Computed values

Task: estimate the r2SCAN+rVV10 result for orthorhombic Rh2Mo (Immm).
Answer: E_form -0.18 eV per atom

Task: estimate the r2SCAN meta-GGA result for hexagonal AlRh3 (P63/mmc) (on the lattice of Rh3In).
Answer: density of states N(E) averaged over approximately E_F ± 0.2 eV 0.797 states/eV per atom